Calculated properties

clean W(110) surface, C atom (bonded to 3 H and C) of intact adsorbed Si(nPr)Cl3, coverage 0.88 per nm²; RPBE ΔSCF on r2SCAN+rVV10 geometries (remark: not checked against measurements; at best metastable, as a reacted form is lower); core-level C 1s binding-energy shift (relative to C bonded to 3 H and C in gaseous Si(nPr)Cl3, after adding the adsorbate-free surface's work function): -1.26 eV
hydroxylated bixbyite In2O3(111) with 3.4 bridging OH/nm², reaction OH* + EtOH → OEt* + H2O (surface group's replacement), 1.78 nm² cell; HSE06-D3(BJ)//r2SCAN+rVV10 (remark: not checked against measurements; the barrier may be largely the molecule's release from another site); activation barrier (from the adsorbed state): 0.48 eV; transition-state energy (relative to the separated reactants): -0.78 eV; reverse barrier (from an intermediate): 0.29 eV; overall barrier (largest rise from any state to a later one, desorption included): 1.07 eV
decomposition step of surface-bound cyclic C(CH2O)CHCHCHCH to cyclic C(CHO)CHCHCHCH plus adsorbed H on Rh(100); r2SCAN+rVV10//rev-vdW-DF2 (remark: not checked against measurements); reaction energy (each species adsorbed separately): -0.27 eV
4H-SiC (space group P63mc), C–B complex (C_Si–B_Si), in its lowest form at each charge; DFT (r2SCAN) (remark: not checked against measurements); lowest principal value of the elastic dipole (positive if it expands the crystal) (charge 0): -23.0 eV; middle principal value of the elastic dipole (positive if it expands the crystal) (charge 0): -21.6 eV; highest principal value of the elastic dipole (positive if it expands the crystal) (charge 0): -11.7 eV
gas-phase ion-pair formation e⁻ + HfCp(OMe) → HfCp⁺ + OCH3⁻ + e⁻; CCSD(T)//ωB97X-D3(BJ) (remark: not checked against measurements; a ground state's spin is unsure); thermochemical threshold energy at 0 K: 9.87 eV
adsorbed Si atom on Si-precovered Ir(211), precoverage 3.7 × 10¹⁴ cm⁻², 1.09 nm² cell; rev-vdW-DF2 (remark: this method missed its lab check on clean surfaces); formation energy (against SiH4(g) and H2(g)): -1.50 eV; change in adsorption energy from the clean surface (positive if weaker): 0.96 eV
the reaction CH3NHCH2* → CH3NHCH* + H* on Co/Si-terminated CoSi2(110); RPBE//rev-vdW-DF2 (remark: not checked against measurements); reaction energy (each species adsorbed separately): 0.34 eV
the reaction SiH3Cl* → SiH2Cl* + H* on Si-terminated TaSi2(10-12) precovered with 3.9 N(CH3)2 per nm², 1.53 nm² cell; harmonic transition-state theory on optB88-vdW//rev-vdW-DF2 (remark: the same calculation in rev-vdW-DF2 missed its lab check on clean surfaces' barriers; a pose with a barely broken bond is lower; an adsorbed state may be short-lived; the saddle has no imaginary mode on a rigid slab; the layer rearranges into a higher form than its reference, and a lower one may exist); log10 of the forward rate constant in s⁻¹ (200 °C): 8.3; log10 of the forward rate constant in s⁻¹ (300 °C): 8.7; log10 of the forward rate constant in s⁻¹ (400 °C): 9.1
gas-phase oxidative addition Mo(EtCp)2 + H2O → MoH(EtCp)2(OH); PBE0-D3(BJ)//ωB97X-D3(BJ) (remark: the same calculation in ωB97M-V missed its lab check on activation energies); activation enthalpy at 298 K (from separated reactants, triplet path): 137.6 kJ/mol
LaCl3(10-10), reaction La* + 3 Cl* + Hacnac(g) → La vacancy + LaCl2(acnac)(g) + HCl(g) (acnac = 4-iminopent-2-en-2-olate) at a top La atom (originally bonded to 8 Cl), 1.96 nm² cell; RPBE//r2SCAN+rVV10 (remark: r2SCAN+rVV10 missed its lab check on which materials etch); overall reaction energy per atom removed: 2.12 eV
SiH3 adsorbed on (111)-oriented, Ni/Si-terminated NiSi after predeposition of 7.8 Ni atoms per nm², 1.16 nm² cell; rev-vdW-DF2 (remark: an adsorbed state may be short-lived); shortest bond from adsorbate Si to surface Ni: 2.26 Å; shortest bond from adsorbate H to surface Ni: 1.61 Å; longest Si-H bond length within the adsorbate: 1.75 Å
reaction Al(acac)I2* → AlI2* + acac* on Al/Cu-terminated θ-CuAl2(101), acac: acetylacetonate; r2SCAN+rVV10//rev-vdW-DF2 (remark: this method puts whole depositions too far uphill); reaction energy (each species adsorbed separately): 0.06 eV
surface reaction CHOH_ads → CH_ads + OH_ads on NiAl(100), Al termination; harmonic transition-state theory on optB88-vdW//rev-vdW-DF2 (remark: the same calculation in rev-vdW-DF2 missed its lab check on barriers); log10 of the forward rate constant in s⁻¹ (200 °C): 12.9; log10 of the forward rate constant in s⁻¹ (300 °C): 12.9; log10 of the forward rate constant in s⁻¹ (400 °C): 13.0; log10 of the backward rate constant in s⁻¹ (300 °C, per site at unit coverages): -6.5
Al1 Co1 (space group Pm-3m), in biaxial tension in (111), equal strains in the plane, free along its normal; DFT (r2SCAN) (remark: run without spin, though a magnetic state lies lower at the highest stress); in-plane normal stress (along [1-10], at the highest stress, positive in tension): 37.2 GPa; in-plane normal stress (perpendicular to [1-10] in the plane, at the highest stress, positive in tension): 37.2 GPa; shortest Co-Al distance (among the unstrained crystal's neighbours, at the highest stress): 2.34 Å; longest Co-Al distance (among the unstrained crystal's neighbours, at the highest stress): 2.87 Å; shortest Co-Co distance (among the unstrained crystal's neighbours, at the highest stress): 3.17 Å; longest Co-Co distance (among the unstrained crystal's neighbours, at the highest stress): 3.17 Å
Nb (space group Im-3m), Hf migration by the vacancy mechanism, on Nb's site, paired with a vacancy of Nb; RPBE on r2SCAN geometries (remark: the same calculation in r2SCAN missed its lab check on differences between solutes); activation energy of diffusion with equilibrium vacancies: 2.88 eV; activation energy of diffusion at a fixed vacancy concentration: 0.27 eV
Si2CN4 (space group Aea2), Be on Si's site; r2SCAN with HSE06 band edges + a polaron self-interaction correction; zero phonon line (electron capture at charge -1): 3.23 eV; relaxation energy (electron capture at charge -1): 0.73 eV; mean phonon energy (electron capture at charge -1): 113 meV; lower bound on the Huang Rhys factor (electron capture at charge -1): 6.5; classical barrier to nonradiative capture (electron capture at charge -1): 2.13 eV; emission width at 300 K (electron capture at charge -1): 0.69 eV
reaction Rh(CH2CHCH2)(CO)2* → Rh(CO)2* + CH2CHCH2* on Si-terminated MnP-type RhSi(011) (axes b < a < c) precovered with 20.2 Rh per nm², 1.58 nm² cell; harmonic transition-state theory on rev-vdW-DF2 (remark: this method missed its lab check on clean surfaces' barriers; the surface itself rearranges; may be too fast, as any rise to the separated fragments isn't counted); log10 of the reaction probability per collision from the gas (300 °C): 0.0
cubic diamond (C), substitutional Li atom, charge -1, spin 1, about Cs symmetry; PBEsol on HSE06 geometries (remark: such values missed their lab check; not corrected for spin contamination); zero-field splitting D (spin-spin part only): 1691 MHz; size of the zero-field splitting E (spin-spin part only): 455 MHz
Al(N(CH3)3) adsorbed on Al/Cu-terminated η2-CuAl(001) (axes b < c < a); rev-vdW-DF2 (remark: this method missed its lab check); formation energy (against Al(s), CH4(g), NH3(g) and H2(g)): 1.68 eV
single TaOBr2 sheet adopting the NbOI2 crystal structure, relaxed from a polar start; r2SCAN+rVV10 (remark: this method missed its lab check; it has no polar well); polar displacement of the metals along the metal-oxygen chain axis: 0.000 Å
wurtzite AlN (space group P63mc), Ni on Al's site, charge -2, spin 1/2, about Cs symmetry, nucleus: Ni with 4 N at 2.06 to 2.18 Å, part of the defect and with the most spin; hybrid DFT (HSE06) (remark: transition-metal guests' couplings missed their lab check; the orbital term is left out, and may be large); axial ⁶¹Ni hyperfine coupling b (A∥ = a + 2b): -80.1 MHz
amorphous In-Zn oxide (In:Zn = 1:5), Zn atom (bonded to 4 O and 1 H; to 4 O without the defect; 1.87 Å from the defect) at interstitial H (charge -1; as H on metal; nearest metals Zn at 1.6 Å, Zn at 1.9 Å, Zn at 2.1 Å, Zn at 3.0 Å and Zn at 3.1 Å); LAK on r2SCAN geometries (remark: such values missed their lab check; a learned potential made the glass; usually not the lowest form at this charge; the sign means little, as η is near 1); quadrupole coupling C_Q of ⁶⁷Zn: 15.9 MHz
shorted metal-ferroelectric-metal structure of Pca2_1 Hf0.5Zr0.5O2(001) with Ti-terminated TiN(111) as top and bottom electrodes, 8 cation planes thick, ordered alloy, rock-salt TiN strained to fit the film, abrupt single-domain model, polarization counted from cubic fluorite, with W in place of all the outermost cations and 1 O added for each outermost cation at its top interface; RPBE on r2SCAN+rVV10 geometries (remark: not checked against measurements; sensitive to spin); difference between the polarities in the two interfaces' mean electron barrier (polarized up minus down): 0.37 eV
polar orthorhombic (Pca21) Hf0.25Zr0.75O2 with Y on 12.5% of the cation sites and compensating vacancies on 3.12% of the O sites, stress-free, one quasi-random Zr21Hf7Y4O62 cell, uniform polarization reversal through the tetragonal structure; HSE06 on r2SCAN+rVV10 geometries (remark: not checked against measurements; a more distorted form of the stress-free polar phase is lower); switching barrier: 21.9 meV per formula unit
cubic BN, Cu-for-B substitution, charge -1, 1 unpaired electron, no free-carrier scattering, 1e20 defects/cm³; HSE06 (partly with r2SCAN force constants) + T-matrix and Boltzmann transport (remark: the same calculation in r2SCAN missed its lab check on dopants that give free carriers; the defect's scattering is probably a little low; leaves out scattering by the defect's spin or reorientation; rough, as its electronic state depends on the k-points; the force constants are rough); mean phonon-defect scattering rate from the force-constant change alone (3 THz): 0.84 ns⁻¹; mean phonon-defect scattering rate from the force-constant change alone (4 THz): 3.2 ns⁻¹; mean phonon-defect scattering rate from the force-constant change alone (6 THz): 30 ns⁻¹; mean phonon-defect scattering rate from the force-constant change alone (8 THz): 240 ns⁻¹; mean phonon-defect scattering rate from the force-constant change alone (12 THz): 210 ns⁻¹; mean phonon-defect scattering rate from the force-constant change alone (16 THz): 140 ns⁻¹
Ge1 Ni1 (space group Pnma), MnP-type structure, axes b < a < c, in shear on (010) along [001], other stresses relaxed; DFT (r2SCAN) (remark: this method missed its lab check); ideal shear strength (first peak of the true stress): 5.14 GPa; ratio of the ideal strength to the shear modulus: 0.062
cubic Y2O3, Zr–Si complex (Zr_Y–Si_Y), charge 0, C1 symmetry, local vibrational mode: the 3rd highest of 3; HSE06 at r2SCAN's lattice (remark: its lab check passed, but had no case like this); harmonic wavenumber: 710 cm-1
hydroxylated monoclinic HfO2(-111), with 2.3 terminal OH, 2.3 bridging OH and 2.3 H2O per nm², O atom (bonded to H and C; donating an H bond to O) of intact adsorbed acetic acid, coverage 0.76 per nm²; PBEsol ΔSCF on r2SCAN+rVV10 geometries (remark: its lab check passed, but had no case like this; at best metastable, as a reacted form is lower); core-level O 1s binding energy (from the vacuum level of the adsorbate-free surface, calibrated to one measured line): 538.03 eV; core-level O 1s binding-energy shift (relative to the substrate's own line): 3.15 eV
bare MgO(100), C atom (bonded to 2 H, N and C; one of 4 alike) of intact adsorbed Hf(NEtMe)4, coverage 0.71 per nm²; PBEsol ΔSCF on r2SCAN+rVV10 geometries (remark: not checked against measurements); core-level C 1s binding-energy shift (relative to C bonded to 2 H, N and C in gaseous Hf(NEtMe)4): -0.74 eV
monoclinic ZrO2, F–Nb complex (F_i–Nb_Zr), charge -2, spin 1, about C1 symmetry, nucleus: O with 2 Zr at 2.01 to 2.03 Å and 1 Nb at 2.10 Å, 2.1 Å from the atom with the most spin; r2SCAN on HSE06 geometries (remark: the sign means little, as η is near 1); quadrupole coupling eQVzz/h of ¹⁷O: 1.75 MHz
[Fe(C2H3O2)3(H2O)3](aq), octahedral, sextet, ligand bound by 3 carboxyl O; ligand, in any protonation state: acetate; ωB97M-V/SMD//B3LYP-D4 with no outer waters; lowest Wiberg bond order from Fe to the ligand's carboxyl O: 0.32; highest Wiberg bond order from Fe to the ligand's carboxyl O: 0.34; lowest Wiberg bond order from Fe to water: 0.21; highest Wiberg bond order from Fe to water: 0.23
wurtzite ZnO (space group P63mc), Rh-for-Zn substitution, charge 0, spin 3/2, about C3v symmetry; DD-PBE0 on HSE06 geometries; net spin on all the O atoms: 0.61 electrons; net spin on all the Rh atoms: 2.34 electrons; net spin on all the Zn atoms: 0.05 electrons